Calculated properties

crystal, symmetry, case, theory, remark, result
atokite (Pd3Sn), -, "Hf-for-Pd substitution, substitution level 1/24", r2SCAN, doubtful, substitution energy -0.55 eV
Hf2TiSiO8, I-4m2, "Sc-for-Ti substitution, substitution level 1/4", r2SCAN, -, total spin magnetic moment of the cell 0.961 Bohr magnetons; max. atomic spin moment m_s 0.055 Bohr magnetons
Sc3RuPt2 (110) surface, P4/mmm, 4.6-Å-thick slab, PET-OMAD-S (machine-learned potential), -, γ_surf 1.52 J/m²
Mg5P8, C2/m, "neutral P-site vacancy (site 3 of 3), calculated in a cell of 26 atoms", r2SCAN, -, maximum displacement of a host atom from its unrelaxed position 0.257 Å
ordered In0.5Ga0.5Se0.5Te0.5, R3m, "neutral Ga-site vacancy (next to 1 In and 3 Se), calculated in a cell of 32 atoms", MS0, doubtful, total spin magnetic moment of the cell 1 Bohr magnetons; max. atomic spin moment m_s 0.077 Bohr magnetons
MoNi3, P63/mmc, "Co-for-Mo substitution, substitution level 1/6", r2SCAN, -, N(E) within ~0.4 eV of E_F 0.852 states/eV per atom; spin polarization near E_F -6.38 %; max. atomic spin moment m_s 1.990 Bohr magnetons
In6GaP3As4, R3m, -, MACE-MPA-0+D3(BJ) (machine-learned potential), -, E_f -0.19 eV atom⁻¹
Rh8Ni, I4/mmm, -, PBEsol, -, N(E) within ~0.2 eV of E_F 1.518 states/eV per atom; Hill-averaged shear modulus G_H 155.4 GPa; isotropic Young's modulus in the Voigt–Reuss–Hill (VRH) scheme 394.9 GPa; c11 517.2 GPa; c12 135.7 GPa; c13 209.9 GPa